Within PET-OMAD-S (machine-learned potential), Mg5Zn (Amm2) (+3% biaxial strain in the (100) plane) is found to have a strain-induced change in total energy of 8.216 meV per atom and an average of the two in-plane principal stresses (tension taken as positive) of 2.002 GPa.

rhombohedral TaNb2WC4 (R-3m) (R-3m ordering, 40% unlike pairs) was studied in r²SCAN, where its density of electronic states g(E) within roughly 0.4 eV on either side of the Fermi level equals 0.367 states/eV per atom and its configurational energy relative to the ordered R3m structure containing 20% unlike pairs equals -3.669 meV per atom.

Within PBEsol, tetragonal Ir8Cu (I4/mmm) is found to have a density of electronic states g(E) within roughly 0.2 eV on either side of the Fermi level of 1.103 states/eV per atom, a Voigt–Reuss–Hill shear modulus of 184.9 GPa, a Young's modulus (Voigt–Reuss–Hill average) of 471.9 GPa, a c11 of 612.0 GPa, a c12 of 196.6 GPa and a c13 of 244.2 GPa.

rhombohedral GaBP2 (R3m) was studied in r²SCAN, where its E_form equals -0.2 eV per atom.

rhombohedral CuNiAl12 (R-3) (-1.5% strain applied along the [11-20] axis) was studied in LDA, where its calculated band gap Eg equals 0.0 eV.

Within PBEsol+SOC, orthorhombic Cu2MnTiS4 (Fmm2) is found to have a net spin moment of 0.0 μB/atom.

Within PBEsol, orthorhombic Ta2Ir5Co (Amm2) (-0.5% (001) biaxial strain) is found to have a density of electronic states g(E) within roughly 0.2 eV on either side of the Fermi level of 0.467 states/eV per atom, a strain-induced change in total energy of 1.625 meV per atom and an average of the two in-plane principal stresses (tension taken as positive) of -3.525 GPa.

Within SevenNet-l3i5 (machine-learned potential), KTlZn2Bi2 (P-3m1) is found to have a bulk modulus B of 18 GPa.

Within B3PW91, orthorhombic In2GaAlN4 (Amm2) (-0.5% strain applied along the [100] axis) is found to have a strong-absorption onset (α = 10 μm⁻¹) of 3.275 eV, an optical reflectivity at a wavelength of 589 nm of 17.96 %, an optical constant n at 589 nm of 2.471, an imaginary part of the refractive index at 589 nm of 0.003, an optical constant n at 193 nm of 2.613 and an imaginary part of the refractive index at 193 nm of 0.734.

Within PET-OMat-S (machine-learned potential), trigonal CdCu7O8 (P3m1) (-0.5% (0001) biaxial strain) is found to have a cell volume per atom of 12 Å³/atom.

trigonal Ti3Mn5Co3Zn (P3m1) was studied in PBEsol+DMFT, where its maximum dynamically screened moment of a d shell in the paramagnetic state equals 0.935 μB, its largest instantaneous d-electron local moment equals 2.202 μB and its quasiparticle mass renormalization equals 1.611.

Within PET-MAD-S 1.6 (machine-learned potential), monoclinic K3LuH2F4 (C2/m) is found to have a bulk modulus B of 28 GPa.

V5Se4 (I4/m) (+1.5% uniaxial strain along [100]) was studied in PBEsol, where its cell volume per atom equals 16 Å³/atom.

triclinic Ga3AlP2SbAs (P1) (external pressure of 4 GPa) was studied in HSE06, where its cell volume per atom equals 22 Å³/atom.

ZrRh6Al (P4/mmm) was studied in r²SCAN, where its cell volume per atom equals 14 Å³/atom.

Within r²SCAN, orthorhombic Ni3Ag3Ga2 (Pmmm) (lattice fixed to that of Ni3Cu3Ga2) is found to have a bulk modulus B of 340 GPa.

Within LDA, m-hafnium dioxide (-0.75% (001) biaxial strain) (remark: doubtful) is found to have a hole conductivity effective mass (directional harmonic mean) of 2.540 m_0.

monoclinic MgTa2O6 (magnesium ditantalate) (C2/m) was studied in PBEsol (remark: without LO-TO splitting), where its maximum zone-center phonon frequency (no LO-TO splitting) equals 853 cm-1.

orthorhombic TiNb2Mo3 (Cmmm) was studied in BEEF-vdW, where its cell volume per atom equals 17 Å³/atom.

tetragonal Mn5Si2Al (I4/mmm) was studied in vdW-DF-cx, where its net spin moment equals 0.6 μB/atom.

Within evGW@r²SCAN, monoclinic La2Sc3GaN6 (Pm) (lattice fixed to that of Y2Sc3GaN6) is found to have a calculated minimum direct energy gap of 0.474 eV.

Within PET-MAD-S 1.6 (machine-learned potential), cubic Hf4BC3 (Pm-3m) is found to have an E_form of -0.9 eV per atom.

Within HISS, Nb6W5Ni (Immm) is found to have a density of electronic states g(E) within roughly 0.4 eV on either side of the Fermi level of 0.559 states/eV per atom.

cubic KBaHgSb (F-43m) was studied in HSE06, where its median optical transition energy equals 2.370 eV.